[LDA] (Al, Ta) co-doped anatase TiO2 (1 Al_Ti + 1 Ta_Ti in 16 f.u.), stress-free Pmm2 phase, lowest-energy configuration sampled, parent anatase axes ordered a ≤ b (remark: the same calculation in PBEsol on the r2SCAN+rVV10 structure missed its lab check): high-frequency dielectric constant along a = 6.52, high-frequency dielectric constant along b = 6.52, optical dielectric constant along the c axis = 5.96
[DD-PBE0] defect of charge +2 consisting of holes self-trapped as a peroxide in an amorphous oxide of indium, gallium and zinc in the atomic ratio 1:1:4, within a few Å of an O site at E_V, initially d(O–Zn) = 1.86, 1.89 Å and d(O–In) = 1.97 Å, E_F = E_C, vs. defect-free film (remark: a learned potential made the glass; not checked against measurements, and a related check on crystals missed; one site in one model): energy of formation for charge state +2 = 4.85 eV
[PBE0-D3(BJ)//ωB97X-D3(BJ)] the gas-phase ion-pair formation e⁻ + SiMe(NHMe) → Si(NHMe)⁺ + CH3⁻ + e⁻ (remark: not checked against measurements): thermochemical threshold E_th(0 K) = 9.85 eV
[r2SCAN+rVV10] amorphous Al2O3 with 7.2 OH per nm², reaction MoCl5 → MoCl4* + Cl* at a full inhibitor layer of iodoethane (bound by EtI + H* → C2H5* + HI; 4.5 per nm²), less one molecule per cell,, 1.11 nm² cell (remark: an unconfirmed saddle; one patch of a glass that a learned potential made; the slab has a lower form): transition-state Mo–O distance (reacting atoms) = 3.08 angstrom, transition-state Cl–Al distance (reacting atoms) = 4.31 angstrom, transition-state Mo–Cl distance (reacting atoms) = 2.23 angstrom, transition-state O–Al distance (reacting atoms) = 1.74 angstrom
[PBEsol on HSE06 geometries] InGaZnO4 (P2/m, no. 10), fluorine incorporated on the oxygen sublattice next to the fluorine interstitial (F_O–F_i), Ga and Zn ordered in rows, charge +1, spin 1/2, on the O site with 2 Ga and 2 Zn at a mean 1.99 Å, about C1 symmetry, nucleus: Ga with 5 O at 1.89 to 2.09 Å, 3.5 Å from the atom with the most spin (remark: the isotropic part lacks core polarization): isotropic hyperfine parameter a(⁶⁹Ga) = -44.5 MHz, axial hyperfine coupling constant b of ⁶⁹Ga (with A∥ = a + 2b) = 1.78 MHz
[r2SCAN + Landauer transport] Co at the (11-24)[1-100] symmetric tilt grain boundary in hcp Ru, substituting for Ru, 1.55 solute atoms per nm² (remark: this method missed its lab check on pure metals' clean boundaries; what a magnetic solute adds depends strongly on the functional; the functionals differ on the solute's moment; may not be converged): AR_↑ = 1.51 fΩ m², specific resistance of the spin-down channel = 1.53 fΩ m²
[r2SCAN] wurtzite Al0.67Sc0.33N with Lu on 12.5% of the cation sites, stress-free, one quasi-random Al26Sc16Lu6N48 cell, single domain (remark: not checked against measurements): elastic stiffness constant C11 = 277 GPa, elastic stiffness constant C12 = 149 GPa, elastic stiffness constant C13 = 132 GPa, elastic stiffness constant C33 = 175 GPa, elastic stiffness constant C44 = 102 GPa
[HISS] a stack of pseudomorphic GaP on Si(001), interface 2 (remark: not checked against measurements): conduction band offset (CBM of GaP less that of Si) = 0.31 eV
[transition-state theory on ωB97M-V] gas-phase reaction Ti(iBu)4 → TiH(iBu)3 + Me2C=CH2 (remark: not checked against measurements; the saddle lies below the separated products): log10 of the high-pressure-limit rate constant in s⁻¹ at 200 °C = -0.3, log10 of the high-pressure-limit rate constant in s⁻¹ at 300 °C = 1.9, log10 of the high-pressure-limit rate constant in s⁻¹ at 400 °C = 3.6
[PBEsol (partly with r2SCAN force constants) + T-matrix] diamond (C), substitutional lanthanum (LaC), charge state +1 (remark: not checked against measurements; from a small supercell, whose images affect the defect strongly): resonant frequency of phonon–defect scattering = 5.1 THz
[RPBE] W (Im-3m, no. 229), strained along the (100) plane normal, no lateral cell relaxation (remark: past the first instability in r2SCAN): tensile Cauchy stress σ at a strain of 36% = 48.1 GPa
[optB88-vdW//rev-vdW-DF2] MeCp adlayer on the Ir(211) surface, simulation cell of 1.09 nm² in the surface plane (remark: not checked against measurements): average formation energy per adsorbate at a coverage of 0.9 nm⁻², relative to gas-phase CH4 and H2 = 3.64 eV, average formation energy per adsorbate at a coverage of 1.8 nm⁻², relative to gas-phase CH4 and H2 = 3.77 eV, average formation energy per adsorbate at a coverage of 2.7 nm⁻², relative to gas-phase CH4 and H2 = 4.03 eV
[PBE0-D3(BJ)//ωB97X-D3(BJ)] gas-phase dissociative electron attachment e⁻ + ZnMe(NMe2) → ZnMe + NMe2⁻ (remark: not checked against measurements): thermochemical threshold E_th(0 K) = 2.40 eV
[ωB97M(2) with measured sublimation enthalpies] the reaction MoOCl4(g) + 3/2 N2H4(g) → Mo(s) + 3/2 N2(g) + 4 HCl(g) + H2O(g) (remark: the same calculation in ωB97M-V missed its lab check): ΔH_rxn(298 K) = -1.81 eV
[rev-vdW-DF2] reaction of adsorbed Si2H6 with adsorbed F to form adsorbed SiH3SiH2 and adsorbed HF on the (110) surface of CsCl-structured RuSi terminated by both Ru and Si (remark: not checked against measurements; an adsorbate has partly split; a bond is so stretched that an adsorbate may be little more than its pieces): ΔE_r (each adsorbed species calculated separately) = 0.98 eV
[r2SCAN+rVV10//rev-vdW-DF2] dissociative step CoH → Co + H with all species adsorbed on Co/Si-terminated CoSi(100) (remark: this method puts whole depositions too far uphill; the energy of spin polarization is rev-vdW-DF2's; the slab's lower magnetic state isn't used): ΔE_r (each adsorbed species calculated separately) = 0.51 eV
[r2SCAN+rVV10] adsorbate-free AlAs(110), reaction Sn (adatom) + Al (top layer) → Sn (top layer) + Al (adatom) (an adatom's exchange into the top layer), 1.36 nm² slab cell (remark: not checked against measurements; a structure isn't fully relaxed): energy barrier = 1.63 eV, E_a,rev = 0.98 eV
[r2SCAN ΔSCF on r2SCAN+rVV10 geometries] (101) surface of α-cristobalite SiO2 with a single-silanol density of 4.9 nm⁻², N atom (in C6H19BHfN3O2; bonded to 2 C and Hf; one of 3 alike) of the adsorbed product of the step B-O-H* + Hf(NMe2)4 → B-O-Hf(NMe2)3* + HNMe2 (earlier: BCl3 binds at O-H and loses Cl as HCl, then H2O replaces the grafted group's Cl with OH, releasing HCl (twice)), adsorbate coverage of 0.61 per nm² (remark: not checked against measurements; the product may have lower forms): N 1s CLS vs. the N site with one Hf and 2 C as bonded neighbours in gas-phase TDMAHf = -0.03 eV, initial-state component of the N 1s XPS chemical shift with respect to N bonded to 2 C and Hf in gaseous tetrakis(dimethylamido)hafnium = 0.47 eV, final-state (FS) term of the N 1s CLS vs. N coordinated by 2 C and Hf in a free TDMAH molecule = -0.50 eV
[PBEsol ΔSCF on HSE06 geometries] Al2O3/SiO2 on Si(001), mean line of the regular Si atoms inside the Si in a stack (remark: one small model of the interface): silicon 2p photoelectron binding energy E_b below the Si valence-band top, calibrated to one experimental reference line = 99.60 eV
[scalar-relativistic MP2] neutral Ar atom interacting with a neutral Pb atom in vacuum, lowest electronic state found, relative to the separated-atom limit (remark: not checked against measurements; lacks spin-orbit coupling, which matters here): pair interaction energy at an interatomic distance of 2.8 Å = 0.081 eV, pair interaction energy at an interatomic distance of 3 Å = -0.026 eV
[r2SCAN+rVV10//rev-vdW-DF2] cyclo-CCHCHCHCHCH_ads at the Ni(111) surface (remark: the same calculation in rev-vdW-DF2 missed its lab check): energy of formation from CH4(g) and H2(g) = 6.70 eV
[LAK on r2SCAN geometries] amorphous In-Ga-Zn oxide (In:Ga:Zn = 1:4:1), O atom (bonded to 1 In and 2 Ga at 1.79 to 2.18 Å), defect-free, quenched sample 2 (remark: such values missed their lab check; a learned potential made the glass): ¹⁷O quadrupolar coupling constant C_Q = 4.56 MHz
[PBE0-D3(BJ)//ωB97X-D3(BJ)] gas-phase dissociation CF3CH=CF2 → CF2=CH + CF3, parent molecule: 1,1,3,3,3-pentafluoropropene (remark: not checked against measurements): BDE at 0 K = 4.61 eV
[transition-state theory with Eckart tunneling on ωB97M-V//ωB97X-D3(BJ)] gas-phase abstraction Rh(acac)(cod) + OH → Rh(cyclo[CH2CH2CHCHCH2CHCHCH])(acac) + H2O, acac: acetylacetonate, cod: 1,5-cyclooctadiene (remark: not checked against measurements; overstated, as the saddle lies below the reactants): base-10 logarithm of the limiting high-pressure rate constant k_∞ in cm³ molecule⁻¹ s⁻¹ at 100 °C = -9.8, base-10 logarithm of the limiting high-pressure rate constant k_∞ in cm³ molecule⁻¹ s⁻¹ at 200 °C = -10.5, base-10 logarithm of the limiting high-pressure rate constant k_∞ in cm³ molecule⁻¹ s⁻¹ at 300 °C = -10.9, base-10 logarithm of the limiting high-pressure rate constant k_∞ in cm³ molecule⁻¹ s⁻¹ at 400 °C = -11.2